Calculated properties

formula	space group	system	functional	volume [Å³ per atom]
ordered Sn0.25Si0.25Ge0.5	Pmm2, no. 25	uniaxial strain ε = -1.6% along [100]	DFT-LDA	24.0